Calculated properties

## amorphous SiO₂ surface with an OH density of 4.1 nm⁻², reaction O-Si(OMe)3* + H2O → O-Si(OH)(OMe)2* + MeOH (co-reactant's ligand exchange; following O-H* + Si(OMe)4 → O-Si(OMe)3* + MeOH; the grafted Si is bonded to one O of the surface), periodic surface cell, 1.45 nm²
transition-state theory on rev-vdW-DF2//r²SCAN+rVV10 results
remark: r2SCAN+rVV10 missed its lab check on barriers; a higher saddle may lie on the way; one patch of a glass that a learned potential made
log10 of the reaction rate per free site in s⁻¹ from the gas at 1 Torr and 100 °C: -6.1
log10 of the reaction rate per free site in s⁻¹ from the gas at 1 Torr and 200 °C: -4.6
log10 of the reaction rate per free site in s⁻¹ from the gas at 1 Torr and 300 °C: -3.7
log10 of the reaction rate per free site in s⁻¹ from the gas at 1 Torr and 400 °C: -3.0
log10 of the rate constant in s⁻¹ from the adsorbed state at 100 °C: -1.1
log10 of the rate constant in s⁻¹ from the adsorbed state at 200 °C: 1.4

## monoclinic HfO2 in P21/c, Sc on Hf's site next to Zr on Hf's site, charge 0, spin 1/2, about C1 symmetry, nucleus: Sc with 7 O at 2.06 to 2.33 Å, part of the defect, 2.19 Å from the atom with the most spin
hybrid DFT (HSE06) results
remark: not checked against measurements
CQ(⁴⁵Sc): -12.6 MHz
asymmetry parameter of the electric-field-gradient (EFG) tensor: 0.06